First-principles data

With harmonic transition-state theory on RPBE//rev-vdW-DF2, we obtain for the reaction Ru(EtCp)2* → Ru(EtCp)* + (EtCp)* on Ru(0001) precovered with 10.1 H per nm² (1.59 nm² cell) (remark: the search may have missed a lower arrangement of the layer; DFT didn't follow the whole path; may be too fast, as any rise to the separated fragments isn't counted; the reactant is unbound in this method, so this means little) a log10 of the forward rate constant in s⁻¹ (200 °C) of -5.2, a log10 of the forward rate constant in s⁻¹ (300 °C) of -2.0 and a log10 of the forward rate constant in s⁻¹ (400 °C) of 0.3.
With harmonic transition-state theory on rev-vdW-DF2, we obtain for the dissociation of adsorbed C2H2 into 2 adsorbed CH on Rh(111) with 3.0 preadsorbed CHC per nm² (1.01 nm² cell) (remark: this method missed its lab check on clean surfaces' barriers) a log10 of the forward rate constant in s⁻¹ (200 °C) of 3.9, a log10 of the forward rate constant in s⁻¹ (300 °C) of 5.5, a log10 of the forward rate constant in s⁻¹ (400 °C) of 6.6 and a log10 of the backward rate constant in s⁻¹ (300 °C, per site at unit coverages) of 2.4.
With harmonic transition-state theory on r²SCAN+rVV10//rev-vdW-DF2, we obtain for CH3CH(a) → CH3C(a) + H(a) on the Si-terminated (111) face of TiSi2, Strukturbericht C54 (remark: the same calculation in rev-vdW-DF2 missed its lab check on barriers) a log10 of the forward rate constant in s⁻¹ (200 °C) of 7.6, a log10 of the forward rate constant in s⁻¹ (300 °C) of 8.6, a log10 of the forward rate constant in s⁻¹ (400 °C) of 9.3 and a log10 of the backward rate constant in s⁻¹ (300 °C, per site at unit coverages) of 8.3.
Calculations on the elementary step *Al(acac) → *Al + *acac over Mo(321) (acac: acetylacetonate) with harmonic transition-state theory on rev-vdW-DF2 (remark: this method missed its lab check on barriers; the saddle has no imaginary mode on a rigid slab; DFT didn't follow the whole path) yield a log10 of the forward rate constant in s⁻¹ (200 °C) of 3.6, a log10 of the forward rate constant in s⁻¹ (300 °C) of 5.1, a log10 of the forward rate constant in s⁻¹ (400 °C) of 6.2 and a log10 of the backward rate constant in s⁻¹ (300 °C, per site at unit coverages) of 3.9.
Calculations on the reaction Zn(C2H5)F* → ZnF* + C2H5* on Ir(111) with harmonic transition-state theory on optB88-vdW//rev-vdW-DF2 (remark: the same calculation in rev-vdW-DF2 missed its lab check on barriers) yield a log10 of the forward rate constant in s⁻¹ (200 °C) of 8.2, a log10 of the forward rate constant in s⁻¹ (300 °C) of 8.8, a log10 of the forward rate constant in s⁻¹ (400 °C) of 9.3, a log10 of the backward rate constant in s⁻¹ (300 °C, per site at unit coverages) of 2.6 and a log10 of the reaction probability per collision from the gas (300 °C) of 0.0.
Calculations on HI* → H* + I* on hexagonal MoSi2(10-11) (Si-terminated) with harmonic transition-state theory on optB88-vdW//rev-vdW-DF2 (remark: the same calculation in rev-vdW-DF2 missed its lab check on barriers) yield a log10 of the forward rate constant in s⁻¹ (200 °C) of 11.8, a log10 of the forward rate constant in s⁻¹ (300 °C) of 11.8, a log10 of the forward rate constant in s⁻¹ (400 °C) of 11.8 and a log10 of the reaction probability per collision from the gas (300 °C) of -0.2.